Simulation summary

When an Al_{Cu} center in CuPbF₆ [P1̄] (substituted fraction x = 1/4) is calculated with PBEsol+DMFT, the largest lasting moment of a d shell in the paramagnet is 0.959 μB and the largest instantaneous moment of a d shell is 0.996 μB.
When a Sb_{Te} center (site 4 of 4) in Ge₇S₂SeTe₄ [Cm] (substituted fraction x = 1/12) is calculated with HSE06 (remark: doubtful: it includes the strain energy of another functional's geometry), the substitution energy is 1.14 eV.
When the (100) surface of Ru2AlP [Cmcm] (6.1 Å film) is calculated with HSE06, the calculated band gap is 0.00 eV.
When a neutral S_{Pb} center in PbSnSSe [P2₁/m] (32-atom simulation cell, with respect to the elemental phases) is calculated with r2SCAN+rVV10 (remark: doubtful: it includes the strain energy of another functional's geometry), the defect formation energy is 2.41 eV.